{"compound": "Ir4Pt", "space_group": "I4/m", "method": "HSE", "DOS within ~0.4 eV of E_F [states/eV per atom]": 0.796}
{"compound": "CN2Ti6Zr3", "space_group": "C2/m", "system": "+2.4% (001) biaxial strain, out-of-plane dimension fixed", "method": "r²SCAN", "DOS within ~0.4 eV of E_F [states/eV per atom]": 0.678, "energy relative to the unstrained structure [meV/atom]": 17.97, "average in-plane stress (tensile positive) [GPa]": 7.335}
{"compound": "C4Mo3Ti4W", "space_group": "R3m", "method": "r2SCAN+SOC", "DOS within ~0.4 eV of E_F [states/eV per atom]": 0.673}
{"compound": "B2 CuPd", "space_group": "Pm-3m", "method": "GGA-PBEsol", "DOS within ~0.4 eV of E_F [states/eV per atom]": 1.135, "G_VRH [GPa]": 52.62, "E_Hill [GPa]": 144.2, "C11 [GPa]": 208.1, "C12 [GPa]": 173.3, "C44 [GPa]": 105.8}
{"compound": "CuHfZr4", "space_group": "P4/mmm", "method": "WC", "DOS within ~0.4 eV of E_F [states/eV per atom]": 1.167}
{"compound": "AlInLaY", "space_group": "Imm2", "method": "HSE", "DOS within ~0.4 eV of E_F [states/eV per atom]": 0.373}
{"compound": "ordered Cd0.25Hg0.75Se", "space_group": "Pm-3m", "method": "HSE03", "DOS within ~0.4 eV of E_F [states/eV per atom]": 0.339, "frequency of the highest optical mode at Γ in the computed cell [cm⁻¹]": 153.2}
{"compound": "Fe3S4", "space_group": "Fd-3m", "system": "under an applied pressure of 5 GPa", "method": "LDA", "DOS within ~0.4 eV of E_F [states/eV per atom]": 1.206, "largest on-site spin moment [μB]": 0.000}
{"compound": "Ag2Au", "space_group": "C2/m", "method": "r²SCAN", "DOS within ~0.4 eV of E_F [states/eV per atom]": 0.243}
{"compound": "Sc2HfZrTi4Sb4", "space_group": "Amm2", "method": "LDA", "DOS within ~0.4 eV of E_F [states/eV per atom]": 0.891}
{"compound": "Ti5SnIn2O2", "space_group": "I4/mmm", "method": "MGGAC", "DOS within ~0.4 eV of E_F [states/eV per atom]": 0.797}
{"compound": "inverse perovskite CInTi3", "method": "GGA-PBEsol", "DOS within ~0.4 eV of E_F [states/eV per atom]": 0.717, "G_VRH [GPa]": 99.91, "E_Hill [GPa]": 247.8, "C11 [GPa]": 319.9, "C12 [GPa]": 78.56, "C44 [GPa]": 88.04}
{"compound": "In3Pb2Sb3Sn", "space_group": "R3", "method": "r²SCAN", "DOS within ~0.4 eV of E_F [states/eV per atom]": 0.376, "frequency of the highest optical mode at Γ in the computed cell [cm⁻¹]": 127.7, "enthalpy of mixing ΔH_mix from the P3m1 end members InSnSb and InPbSb [meV/atom]": 3.764}
{"compound": "ordered PdAl0.75In1.25", "space_group": "P-43m", "method": "GGA-PBEsol", "DOS within ~0.4 eV of E_F [states/eV per atom]": 0.394, "frequency of the highest optical mode at Γ in the computed cell [cm⁻¹]": 229.2, "enthalpy of mixing ΔH_mix from the Fm-3m end members PdAl2 and PdIn2 [meV/atom]": 51.31}
{"compound": "NiP4Pd3Ru4", "space_group": "P-43m", "method": "r2SCAN+rVV10", "remark": "doubtful", "DOS within ~0.4 eV of E_F [states/eV per atom]": 0.496}
{"compound": "HfInSc2", "space_group": "P4/mmm", "method": "HSE12s", "DOS within ~0.4 eV of E_F [states/eV per atom]": 0.781, "frequency of the highest optical mode at Γ in the computed cell [cm⁻¹]": 245.3}
{"compound": "AsNbPTa", "space_group": "Imm2", "method": "r2SCAN+SOC", "DOS within ~0.4 eV of E_F [states/eV per atom]": 0.190}
{"compound": "Al4GeMn4Si3", "space_group": "I4mm", "method": "GGA-PBEsol", "DOS within ~0.4 eV of E_F [states/eV per atom]": 0.541, "spin polarization near the Fermi level [%]": -44.00, "G_VRH [GPa]": 70.26, "E_Hill [GPa]": 182.0, "frequency of the highest optical mode at Γ in the computed cell [cm⁻¹]": 401.7, "largest on-site spin moment [μB]": 1.585}
{"compound": "Cd3Se2Sn3Te4", "space_group": "C2/m", "system": "lattice parameters set to Pb3Sn3Se2Te4 values", "method": "r²SCAN", "DOS within ~0.4 eV of E_F [states/eV per atom]": 0.115}
{"compound": "Ba6Ca2SrZn3", "space_group": "Cmm2", "method": "GGA-PBEsol", "DOS within ~0.4 eV of E_F [states/eV per atom]": 1.171}
{"compound": "CuPdSn4", "space_group": "P4/mmm", "method": "HSE", "DOS within ~0.4 eV of E_F [states/eV per atom]": 0.342, "frequency of the highest optical mode at Γ in the computed cell [cm⁻¹]": 158.4}
{"compound": "Mo2N3TiZr6", "space_group": "C2/m", "method": "r²SCAN", "DOS within ~0.4 eV of E_F [states/eV per atom]": 0.663, "frequency of the highest optical mode at Γ in the computed cell [cm⁻¹]": 725.9, "enthalpy of mixing ΔH_mix from the Immm end members MoZr2N and TiZr2N [meV/atom]": -19.18}
{"compound": "HfMoCN", "space_group": "P31m", "method": "r²SCAN", "DOS within ~0.4 eV of E_F [states/eV per atom]": 0.413}
{"compound": "MnNi", "space_group": "P4/mmm", "system": "lattice parameters set to MnCu values", "method": "WC", "DOS within ~0.4 eV of E_F [states/eV per atom]": 1.161, "largest on-site spin moment [μB]": 3.281}
{"compound": "NbNi3", "space_group": "Fmmm", "method": "r2SCAN+rVV10", "DOS within ~0.4 eV of E_F [states/eV per atom]": 0.482}
{"compound": "Cu2GeO6Sn", "space_group": "Pmm2", "method": "PBEsol+D3(BJ)", "remark": "not the ground state", "DOS within ~0.4 eV of E_F [states/eV per atom]": 0.299, "spin polarization near the Fermi level [%]": -23.66, "largest on-site spin moment [μB]": 0.386}
{"compound": "Hf2Mn6Ta3Zr", "space_group": "Cmmm", "method": "GGA-PBEsol", "remark": "doubtful: it relaxed to a cell whose proportions differ from the given one's by over 8%", "DOS within ~0.4 eV of E_F [states/eV per atom]": 0.857, "spin polarization near the Fermi level [%]": -15.76, "G_VRH [GPa]": 87.90, "E_Hill [GPa]": 231.4, "frequency of the highest optical mode at Γ in the computed cell [cm⁻¹]": 274.4, "largest on-site spin moment [μB]": 0.266}
{"compound": "AuPt5", "space_group": "P2/m", "method": "r²SCAN", "DOS within ~0.4 eV of E_F [states/eV per atom]": 1.233, "frequency of the highest optical mode at Γ in the computed cell [cm⁻¹]": 188.1}
{"compound": "Al6Ga3Hf2Zr", "space_group": "Fmmm", "system": "+1.6% (001) biaxial strain, out-of-plane dimension fixed", "method": "r²SCAN", "DOS within ~0.4 eV of E_F [states/eV per atom]": 0.289, "energy relative to the unstrained structure [meV/atom]": 8.030, "average in-plane stress (tensile positive) [GPa]": 4.476}
{"compound": "Pd4Ge", "space_group": "P2/m", "method": "LDA", "DOS within ~0.4 eV of E_F [states/eV per atom]": 0.532}
{"compound": "CoGa4Ge4Ni3", "space_group": "I-42m", "system": "uniaxially strained by -3.6% along [110]", "method": "LDA", "DOS within ~0.4 eV of E_F [states/eV per atom]": 0.486}
{"compound": "Ba2PtSr3", "space_group": "C2/m", "method": "r²SCAN", "DOS within ~0.4 eV of E_F [states/eV per atom]": 0.942, "frequency of the highest optical mode at Γ in the computed cell [cm⁻¹]": 145.4}